Relaxed structures from a DFT study of interstitial H at the Sb core of the 30° Shockley partial in GaSb (F-43m)

They can include metastable forms and reference structures, such as a clean host or a free molecule. Learned potentials proposed many of the starting structures, and made any amorphous part.

The defect in the dipole's cell (Ga288HSb288, net moment 1 μB), relaxed in r2SCAN:
577
Lattice="23.1983 -21.2788 1.0439 21.9976 21.2788 -0.9209 0 0 17.3492" pbc="T T T"
Sb 13.513 10.18 -0.392
Ga 31.076 11.066 -0.313
Sb 18.61 6.636 -0.196
Sb 26.132 6.624 -0.163
Ga 21.12 7.513 -0.161
Ga 28.626 7.504 -0.222
Sb 21.089 10.168 -0.177
Sb 28.594 10.156 -0.227
Ga 23.596 11.048 -0.171
Ga 16.041 11.054 -0.25
Sb 16.07 13.718 -0.222
Ga 26.095 14.589 -0.165
Sb 23.716 3.084 -0.073
Ga 18.685 3.982 -0.119
Ga 26.207 3.972 -0.104
Sb 23.595 13.704 -0.134
Ga 18.594 14.595 -0.146
Sb 26.123 17.245 -0.086
Sb 18.659 17.253 -0.058
Ga 21.181 18.153 -0.03
Sb 21.345 -0.452 0.082
Ga 16.469 0.444 0.082
Ga 23.833 0.432 0.057
Sb 19.007 -3.991 0.236
Sb 14.027 -0.493 0.173
Ga 14.044 -3.155 0.316
Ga 29.066 -3.094 0.263
Sb 34.228 -3.876 0.431
Ga 11.61 -6.825 0.505
Ga 34.21 -6.562 0.531
Sb 11.629 -4.21 0.516
Sb 9.08 -7.581 0.641
Ga 6.612 -3.13 0.774
H 11.26 3.42 0.768
Ga 36.774 -3.037 0.927
Sb 6.656 -0.451 0.932
Ga 4.217 0.479 1.041
Sb 44.597 -0.459 1.176
Ga 42.121 0.445 1.242
Sb 4.551 3.122 1.291
Ga 7.102 3.996 1.335
Sb 36.934 -0.391 1.403
Sb 7.169 6.655 1.454
Ga 37.316 4.055 1.619
Sb 37.354 6.693 1.656
Ga 9.706 7.504 1.662
Ga 12.253 11.097 1.749
Sb 34.831 3.22 1.824
Ga 32.362 7.564 1.797
Sb 32.342 10.203 1.826
Sb 14.813 6.641 1.859
Sb 29.888 6.635 1.936
Sb 17.315 10.179 1.933
Sb 10.383 -0.664 2.027
Ga 15.032 3.997 2.025
Ga 29.95 3.98 2.004
Sb 22.378 6.626 2.017
Ga 17.334 7.521 1.955
Ga 24.879 7.506 2.006
Sb 24.845 10.159 1.994
Ga 27.343 11.038 1.95
Ga 19.831 11.055 1.989
Sb 19.843 13.712 2.027
Sb 27.335 13.689 1.984
Ga 22.353 14.597 2.045
Sb 32.52 -0.436 2.131
Sb 19.955 3.091 2.08
Sb 27.467 3.089 2.068
Ga 22.454 3.972 2.083
Sb 22.403 17.253 2.133
Ga 24.91 18.152 2.11
Sb 25.135 -0.454 2.215
Ga 27.626 0.436 2.169
Sb 12.656 2.888 2.224
Ga 22.76 -17.266 2.34
Sb 17.623 -0.457 2.306
Ga 20.108 0.443 2.254
Sb 20.259 -18.169 2.377
Sb 22.83 -14.611 2.422
Ga 25.34 -13.725 2.429
Ga 22.831 -6.641 2.439
Sb 22.773 -3.988 2.375
Ga 17.759 -3.111 2.407
Ga 25.274 -3.105 2.376
Ga 12.815 0.285 2.379
Ga 17.848 -13.711 2.491
Sb 17.854 -11.062 2.521
Sb 25.367 -11.066 2.465
Ga 20.351 -10.178 2.471
Ga 27.881 -10.184 2.508
Sb 20.33 -7.525 2.459
Sb 27.876 -7.525 2.488
Ga 15.318 -6.669 2.542
Sb 15.279 -4.017 2.498
Sb 30.352 -3.976 2.475
Ga 32.863 -3.053 2.528
Ga 30.391 -6.635 2.57
Ga 10.344 -3.257 2.624
Sb 32.937 -11.093 2.676
Ga 12.85 -10.222 2.661
Sb 12.836 -7.58 2.697
Sb 35.477 -7.501 2.735
Ga 34.81 0.706 2.658
Ga 7.829 -6.714 2.828
Sb 7.849 -4.071 2.888
Ga 38.01 -6.655 2.98
Ga 8.114 0.456 2.993
Sb 38.065 -3.993 3.068
Ga 40.614 -3.128 3.164
Sb 3.051 -0.459 3.214
Ga 0.577 0.454 3.28
Sb 40.888 -0.473 3.396
Ga 38.422 0.393 3.5
Sb 8.452 3.074 3.479
Sb 38.536 3.084 3.73
Ga 36.11 7.559 3.844
Sb 11.002 6.567 3.864
Sb 13.518 10.179 3.946
Ga 11.01 3.877 4.002
Ga 33.625 4.171 3.983
Sb 33.589 6.778 3.978
Ga 13.52 7.498 4.005
Ga 31.094 11.051 4.022
Sb 18.607 6.629 4.144
Ga 28.637 7.517 4.111
Sb 28.599 10.167 4.109
Ga 16.041 11.06 4.089
Sb 16.06 13.727 4.121
Sb 16.239 3.081 4.236
Sb 31.209 3.091 4.157
Ga 26.21 3.971 4.232
Sb 26.143 6.626 4.171
Ga 21.116 7.512 4.178
Sb 21.092 10.168 4.16
Ga 23.598 11.051 4.166
Sb 23.607 13.709 4.201
Ga 18.585 14.596 4.199
Ga 26.111 14.596 4.171
Sb 26.161 17.255 4.246
Ga 31.278 0.41 4.31
Sb 23.721 3.088 4.263
Ga 18.735 3.975 4.261
Sb 18.639 17.254 4.294
Ga 21.159 18.151 4.315
Sb 21.402 -0.452 4.408
Sb 28.808 -0.454 4.393
Ga 23.886 0.437 4.379
Sb 23.992 -18.161 4.502
Ga 26.511 -17.261 4.513
Ga 21.514 -3.104 4.535
Ga 16.326 0.428 4.458
Ga 19.018 -17.274 4.565
Sb 19.082 -14.616 4.64
Sb 26.591 -14.604 4.601
Ga 21.58 -13.725 4.6
Sb 21.598 -11.067 4.636
Ga 24.103 -10.183 4.63
Sb 24.088 -7.527 4.617
Ga 19.078 -6.648 4.631
Ga 26.598 -6.649 4.641
Sb 19.024 -3.996 4.572
Sb 26.544 -3.994 4.567
Ga 29.05 -3.098 4.607
Sb 13.857 -0.566 4.644
Ga 29.115 -13.723 4.662
Sb 29.153 -11.058 4.69
Ga 16.606 -10.186 4.701
Sb 16.586 -7.539 4.697
Ga 14.041 -3.197 4.7
Sb 14.119 -11.087 4.796
Ga 31.679 -10.174 4.816
Sb 31.696 -7.498 4.763
Sb 34.246 -3.88 4.765
Ga 11.548 -6.657 4.853
Ga 34.218 -6.565 4.864
Sb 11.529 -3.989 4.871
Sb 9.073 -7.58 4.98
Ga 6.673 -3.143 5.102
Ga 36.816 -3.081 5.242
Sb 6.92 -0.476 5.209
Ga 34.899 0.7 5.171
Ga 4.419 0.454 5.329
Sb 44.509 -0.46 5.547
Ga 42.031 0.447 5.63
Sb 4.602 3.113 5.609
Sb 37.182 -0.464 5.686
Ga 7.15 3.982 5.651
Sb 7.192 6.647 5.781
Ga 37.34 4.06 5.913
Sb 37.362 6.697 5.99
Ga 9.726 7.495 5.995
Sb 34.872 3.198 6.072
Ga 12.255 11.099 6.085
Sb 12.338 3.015 6.239
Sb 14.804 6.617 6.207
Ga 32.354 7.573 6.182
Sb 32.34 10.209 6.187
Ga 14.863 3.951 6.321
Ga 29.94 3.984 6.304
Sb 29.881 6.639 6.276
Ga 17.327 7.506 6.295
Ga 24.883 7.505 6.339
Sb 17.31 10.167 6.267
Sb 24.845 10.158 6.33
Ga 19.828 11.046 6.325
Ga 27.343 11.033 6.29
Sb 27.328 13.683 6.328
Sb 32.748 -0.378 6.411
Sb 19.991 3.087 6.441
Sb 27.459 3.09 6.409
Ga 22.48 3.975 6.434
Sb 22.383 6.627 6.353
Sb 19.846 13.705 6.359
Ga 22.357 14.594 6.377
Ga 24.92 18.157 6.431
Sb 22.413 17.252 6.457
Sb 17.668 -0.464 6.59
Sb 25.1 -0.456 6.583
Ga 20.145 0.437 6.559
Ga 27.576 0.437 6.552
Sb 20.242 -18.167 6.72
Ga 22.749 -17.265 6.682
Sb 22.769 -3.989 6.719
Ga 17.77 -3.117 6.737
Ga 25.269 -3.107 6.716
Sb 22.824 -14.609 6.762
Ga 17.853 -13.706 6.823
Ga 25.333 -13.715 6.768
Sb 25.367 -11.058 6.802
Ga 20.35 -10.176 6.811
Ga 27.884 -10.175 6.847
Sb 20.327 -7.524 6.804
Sb 27.886 -7.514 6.823
Ga 22.827 -6.642 6.781
Sb 15.302 -4.052 6.849
Sb 30.376 -3.954 6.805
Ga 32.891 -3.014 6.849
Ga 12.58 0.406 6.8
Sb 17.854 -11.058 6.862
Ga 15.333 -6.696 6.884
Ga 30.405 -6.619 6.901
Sb 32.944 -11.101 7.007
Ga 12.85 -10.227 6.965
Sb 12.841 -7.588 6.965
Sb 35.472 -7.501 7.077
Ga 10.313 -3.264 7.149
Ga 7.822 -6.726 7.172
Ga 38.002 -6.65 7.331
Sb 7.821 -4.086 7.26
Sb 38.044 -3.987 7.435
Ga 40.587 -3.117 7.515
Sb 3.106 -0.451 7.471
Ga 7.944 0.482 7.496
Ga 0.629 0.456 7.555
Sb 10.293 -0.672 7.766
Sb 40.764 -0.454 7.791
Ga 38.278 0.482 7.938
Sb 8.395 3.096 7.857
Sb 38.503 3.141 8.079
Sb 10.983 6.58 8.218
Ga 36.109 7.564 8.18
Ga 10.978 3.892 8.3
Ga 33.642 4.008 8.295
Sb 33.626 6.665 8.304
Ga 13.508 7.501 8.34
Sb 13.516 10.18 8.282
Sb 28.594 10.156 8.448
Ga 16.043 11.052 8.424
Ga 31.077 11.065 8.362
Sb 16.18 3.085 8.524
Sb 31.177 3.121 8.483
Sb 18.609 6.637 8.481
Sb 26.133 6.624 8.512
Ga 21.12 7.512 8.514
Ga 28.627 7.504 8.453
Sb 21.088 10.167 8.498
Ga 23.595 11.047 8.504
Sb 16.07 13.717 8.453
Sb 23.594 13.703 8.54
Ga 18.594 14.594 8.528
Ga 26.094 14.588 8.509
Ga 31.407 0.478 8.554
Sb 23.727 3.084 8.615
Ga 18.683 3.984 8.567
Ga 26.215 3.973 8.578
Sb 26.121 17.244 8.586
Sb 18.657 17.252 8.616
Ga 21.179 18.152 8.643
Sb 28.914 -0.442 8.689
Ga 23.839 0.431 8.737
Sb 24.009 -18.161 8.824
Ga 26.532 -17.263 8.827
Sb 21.352 -0.455 8.767
Ga 16.469 0.447 8.755
Ga 19.007 -17.269 8.906
Sb 26.598 -14.605 8.925
Ga 21.575 -13.722 8.938
Sb 19.013 -3.993 8.919
Sb 26.555 -3.982 8.901
Ga 21.505 -3.106 8.879
Ga 29.065 -3.09 8.935
Sb 14.027 -0.487 8.863
Sb 19.075 -14.612 8.979
Ga 29.124 -13.732 8.989
Sb 21.6 -11.066 8.972
Sb 29.155 -11.065 9.023
Ga 16.597 -10.198 9.047
Ga 24.104 -10.177 8.967
Sb 24.096 -7.522 8.952
Ga 19.066 -6.647 8.974
Ga 26.605 -6.638 8.974
Ga 14.043 -3.151 9.002
Sb 14.096 -11.067 9.135
Ga 31.679 -10.179 9.145
Sb 16.575 -7.549 9.052
Sb 31.691 -7.501 9.098
Sb 34.227 -3.876 9.105
Ga 11.613 -6.829 9.182
Ga 34.209 -6.562 9.204
Sb 11.631 -4.216 9.196
Sb 9.081 -7.582 9.316
Ga 6.61 -3.13 9.445
Ga 36.774 -3.037 9.601
Sb 6.648 -0.451 9.601
Ga 4.211 0.482 9.711
Sb 44.593 -0.461 9.846
Ga 42.118 0.444 9.914
Sb 4.557 3.124 9.959
Ga 7.114 3.995 10.015
Sb 36.935 -0.392 10.078
Sb 7.173 6.657 10.132
Ga 37.315 4.054 10.293
Sb 37.354 6.692 10.331
Ga 9.711 7.507 10.343
Ga 12.253 11.101 10.421
Sb 12.359 3.042 10.521
Sb 34.831 3.22 10.499
Sb 14.81 6.634 10.536
Ga 32.363 7.565 10.473
Sb 32.343 10.204 10.502
Ga 14.867 3.975 10.646
Sb 29.89 6.635 10.612
Ga 17.329 7.516 10.632
Sb 17.311 10.175 10.608
Ga 27.342 11.037 10.625
Sb 10.365 -0.673 10.691
Sb 27.474 3.089 10.747
Ga 29.956 3.98 10.682
Sb 22.377 6.625 10.693
Ga 24.879 7.505 10.682
Sb 24.844 10.158 10.669
Ga 19.828 11.052 10.664
Sb 19.84 13.71 10.701
Sb 27.333 13.688 10.658
Ga 22.351 14.595 10.72
Sb 32.521 -0.434 10.805
Ga 27.629 0.435 10.846
Sb 19.946 3.091 10.761
Ga 22.448 3.972 10.763
Sb 22.4 17.252 10.806
Ga 24.906 18.149 10.781
Sb 25.139 -0.455 10.894
Ga 20.102 0.442 10.931
Sb 20.249 -18.169 11.043
Ga 22.746 -17.264 10.998
Sb 17.614 -0.449 10.985
Ga 12.734 0.437 10.971
Sb 22.826 -14.61 11.091
Ga 25.335 -13.719 11.095
Sb 25.363 -11.062 11.134
Ga 20.352 -10.179 11.146
Sb 20.333 -7.526 11.136
Ga 22.833 -6.643 11.116
Sb 22.777 -3.989 11.053
Sb 30.352 -3.971 11.145
Ga 17.757 -3.103 11.084
Ga 25.278 -3.106 11.052
Ga 17.849 -13.715 11.168
Sb 17.857 -11.068 11.2
Ga 27.876 -10.177 11.175
Sb 27.874 -7.52 11.157
Ga 15.316 -6.662 11.223
Ga 30.388 -6.627 11.235
Sb 15.275 -4.007 11.181
Ga 32.863 -3.051 11.201
Sb 32.937 -11.091 11.345
Ga 12.851 -10.221 11.339
Ga 10.338 -3.262 11.3
Ga 34.811 0.707 11.333
Sb 12.836 -7.578 11.376
Sb 35.477 -7.499 11.408
Ga 7.827 -6.715 11.501
Sb 7.842 -4.073 11.56
Ga 38.01 -6.654 11.654
Sb 38.066 -3.992 11.742
Ga 8.101 0.458 11.662
Ga 40.614 -3.128 11.838
Sb 3.044 -0.462 11.882
Ga 0.571 0.453 11.95
Sb 40.89 -0.473 12.07
Ga 38.424 0.393 12.174
Sb 8.414 3.078 12.173
Sb 38.537 3.084 12.404
Sb 10.984 6.582 12.546
Ga 36.112 7.558 12.52
Ga 10.988 3.887 12.595
Sb 13.515 10.183 12.619
Ga 33.629 4.171 12.66
Sb 33.591 6.778 12.654
Ga 13.506 7.505 12.671
Ga 31.095 11.056 12.696
Sb 31.214 3.091 12.834
Sb 18.6 6.63 12.819
Sb 26.144 6.626 12.846
Ga 28.637 7.518 12.786
Sb 21.087 10.165 12.835
Sb 28.6 10.169 12.783
Ga 23.595 11.048 12.841
Ga 16.039 11.062 12.763
Sb 16.06 13.728 12.795
Ga 26.107 14.593 12.845
Sb 16.144 3.092 12.867
Sb 23.72 3.087 12.938
Ga 18.663 3.974 12.907
Ga 26.21 3.971 12.907
Ga 21.112 7.508 12.853
Sb 23.603 13.706 12.875
Ga 18.585 14.597 12.873
Sb 26.154 17.252 12.919
Ga 31.281 0.41 12.986
Sb 18.639 17.254 12.968
Ga 21.159 18.151 12.99
Sb 21.399 -0.452 13.083
Sb 28.811 -0.454 13.069
Ga 16.292 0.447 13.123
Ga 23.884 0.436 13.053
Sb 23.964 -18.161 13.159
Ga 19.019 -17.276 13.239
Ga 26.47 -17.253 13.153
Sb 19.023 -3.993 13.247
Sb 26.546 -3.994 13.243
Ga 21.514 -3.104 13.21
Sb 19.083 -14.619 13.316
Sb 26.581 -14.598 13.266
Ga 21.581 -13.726 13.273
Ga 29.101 -13.706 13.323
Sb 21.599 -11.069 13.311
Ga 24.104 -10.183 13.305
Sb 24.09 -7.528 13.292
Ga 19.079 -6.646 13.306
Ga 26.599 -6.648 13.315
Ga 14.01 -3.118 13.343
Ga 29.052 -3.099 13.282
Sb 13.788 -0.466 13.26
Sb 29.147 -11.044 13.355
Ga 16.607 -10.186 13.377
Sb 16.587 -7.537 13.372
Sb 31.692 -7.48 13.427
Sb 34.248 -3.876 13.439
Sb 14.121 -11.087 13.472
Ga 31.668 -10.149 13.47
Ga 11.548 -6.648 13.53
Ga 34.219 -6.56 13.537
Sb 11.523 -3.975 13.549
Sb 9.074 -7.574 13.654
Ga 6.664 -3.148 13.773
Ga 34.901 0.701 13.846
Ga 36.818 -3.079 13.917
Sb 6.907 -0.484 13.873
Ga 4.407 0.451 13.997
Sb 44.51 -0.46 14.222
Ga 42.032 0.446 14.305
Sb 4.518 3.114 14.252
Ga 7.022 4.009 14.265
Sb 37.185 -0.462 14.361
Sb 7.167 6.667 14.439
Ga 37.345 4.059 14.59
Ga 9.691 7.564 14.634
Sb 34.876 3.198 14.748
Sb 37.364 6.696 14.665
Ga 12.253 11.105 14.757
Sb 12.288 3.05 14.861
Sb 14.8 6.626 14.871
Ga 32.355 7.575 14.857
Sb 17.309 10.17 14.942
Sb 32.341 10.211 14.861
Ga 14.822 3.964 14.993
Ga 29.942 3.985 14.979
Sb 22.38 6.626 15.026
Sb 29.882 6.64 14.95
Ga 17.324 7.51 14.97
Ga 24.881 7.504 15.013
Sb 24.844 10.157 15.004
Ga 19.827 11.047 15
Ga 27.342 11.035 14.964
Sb 19.846 13.705 15.034
Sb 27.329 13.685 15.003
Sb 32.751 -0.377 15.087
Sb 19.959 3.091 15.086
Sb 27.46 3.089 15.083
Ga 22.457 3.973 15.094
Ga 22.357 14.595 15.052
Sb 22.413 17.252 15.133
Ga 24.92 18.157 15.108
Ga 20.128 0.441 15.224
Ga 27.577 0.436 15.227
Sb 17.647 -0.455 15.251
Sb 25.1 -0.457 15.257
Sb 20.242 -18.168 15.395
Ga 22.747 -17.265 15.355
Sb 22.823 -14.61 15.436
Ga 25.331 -13.716 15.44
Sb 22.769 -3.99 15.393
Ga 17.76 -3.109 15.405
Ga 25.27 -3.108 15.391
Ga 17.856 -13.708 15.498
Sb 17.857 -11.06 15.536
Sb 25.368 -11.058 15.476
Ga 20.353 -10.177 15.486
Ga 27.883 -10.173 15.521
Sb 20.329 -7.525 15.477
Sb 27.886 -7.513 15.498
Ga 15.324 -6.671 15.542
Ga 22.829 -6.643 15.456
Sb 15.282 -4.019 15.489
Sb 30.377 -3.953 15.481
Ga 32.893 -3.013 15.524
Ga 12.56 0.453 15.479
Ga 12.85 -10.224 15.639
Sb 12.84 -7.583 15.638
Ga 30.405 -6.618 15.576
Sb 32.926 -11.052 15.66
Sb 35.472 -7.495 15.751
Ga 7.822 -6.721 15.846
Ga 10.307 -3.242 15.827
Sb 7.819 -4.08 15.933
Ga 38.003 -6.647 16.005
Sb 38.046 -3.984 16.111
Sb 3.108 -0.451 16.148
Ga 40.589 -3.115 16.191
Ga 0.631 0.455 16.232
Ga 7.925 0.474 16.155
Sb 8.222 3.112 16.433
Sb 10.29 -0.646 16.453
Sb 40.767 -0.453 16.468
Ga 38.281 0.483 16.614
Ga 10.701 4.031 16.702
Sb 38.509 3.141 16.757
Sb 10.939 6.667 16.829
Ga 36.11 7.564 16.854
Ga 33.643 4.008 16.97
Sb 33.626 6.665 16.978
Ga 13.496 7.5 16.998
Ga 31.407 0.478 17.229
Sb 16.185 3.083 17.182
Sb 31.177 3.121 17.158
Sb 28.914 -0.445 17.365
Sb 24 -18.162 17.504
Ga 26.517 -17.262 17.508
Ga 21.5 -3.104 17.548
Ga 19.015 -17.269 17.586
Sb 26.593 -14.606 17.601
Ga 21.578 -13.724 17.615
Sb 21.603 -11.067 17.648
Ga 24.108 -10.18 17.644
Sb 24.097 -7.524 17.629
Ga 19.063 -6.646 17.644
Sb 26.556 -3.984 17.577
Sb 19.078 -14.613 17.656
Ga 29.116 -13.729 17.66
Sb 29.153 -11.062 17.699
Ga 16.595 -10.19 17.714
Sb 16.57 -7.539 17.711
Ga 26.607 -6.641 17.652
Sb 14.097 -11.066 17.808
Ga 31.676 -10.174 17.824
Sb 31.69 -7.497 17.777
